{"formula": "tetragonal BiPd5Mn", "sg": "#123", "case": "neutral Mn antisite on the Bi site, 28 atoms per supercell, pure elements as reference", "xc": "SOGGA", "remark": "doubtful: it includes the strain energy of another functional's geometry", "formation energy E_f [eV]": 2.04}